Calculated properties

PBEsol ΔSCF on r²SCAN+rVV10 geometries gives a surface Ti atom (bonded to 5 N, and to Cl of the adsorbate; level with the adsorbate-free surface's top heavy atom; one of 2 alike) beside the adsorbed product of the step MoO2Cl2 → MoO2Cl* + Cl* on clean TiN(100) slab (0.86 nm⁻² coverage) (remark: its lab check passed, but had no case like this; the product may have lower forms) a Ti 2p3/2 binding energy shift relative to the substrate peak of 0.24 eV.
RPBE ΔSCF on r²SCAN+rVV10 geometries predicts that a surface Ti atom (bonded to 8 Si, and to N of the adsorbate; 0.1 Å above the adsorbate-free surface's top heavy atom; one of 2 alike) beside reacted SiH2(NHtBu)2 (split into C8H21N2Si (on Si and Ti) and H (on Si)) on bare TiSi2 (001) substrate (C54 phase) (0.64 nm⁻² coverage) (remark: its lab check passed, but had no case like this; the thin slab distorts; the surface is metastable, as it has a lower form; other products may be lower) has a Ti 2p3/2 binding energy shift relative to the substrate peak of 0.67 eV.
r²SCAN ΔSCF on r²SCAN+rVV10 geometries predicts that a Ti atom (in C6H15O3Ti; bonded to 3 O, and to 2 O of the surface) of the adsorbed product of the step O-Ti(OiPr)3* + H2O → O-Ti(OH)(OiPr)2* + iPrOH (earlier: Ti(OiPr)4 binds at O-H and loses OiPr as iPrOH) on hydroxylated anatase TiO2 (001) facet with 4.7 singly coordinated OH groups per nm² (0.78 nm⁻² coverage) (remark: its lab check passed, but had no case like this; the real surface's full reconstruction is left out; the product may have lower forms; less sure for a transition metal in a compound) has a Ti 2p3/2 binding energy shift relative to the substrate peak of -0.47 eV, an initial-state contribution to the substrate-referenced titanium 2p3/2 binding-energy shift of -0.96 eV and a screening component of the substrate-referenced titanium 2p3/2 binding-energy shift of 0.49 eV.